First-principles data

- ionizing electron–LaBr2(NH2) collision in the gas phase that yields the LaBr2 cation, a neutral NH2 fragment and 2 free electrons: ωB97M-V//ωB97X-D3(BJ) (remark: not checked against measurements) thermodynamic threshold (T = 0 K) 10.24 eV
- gas-phase dissociative ionization e⁻ + GeF4(NMe3) → GeF4 + NMe3⁺ + 2 e⁻: r2SCAN-D4//ωB97X-D3(BJ) (remark: not checked against measurements) thermodynamic threshold (T = 0 K) 8.50 eV